Simulation summary

a Si dangling bond (backed by three C) with added Br near the interface of nitrided SiO2 on the polar faces of 4H-SiC, 0.7 Å into the 4H-SiC from interface 1, the Si face, (0001), of 4H-SiC against nitrided SiO2 by HSE (remark: one site in one model; the site was built around H, so may be tight; a lower structure may be missing; its depth differs with its charge; not checked against measurements) -> defect passivation energy (products minus reactants) for a molecular Br₂ reservoir, with EF midway between the VBM and CBM of 4H-SiC -2.07 eV, defect passivation reaction energy from HBr evolving 1/2 H₂, exothermic negative, EF at midgap of 4H-SiC -1.52 eV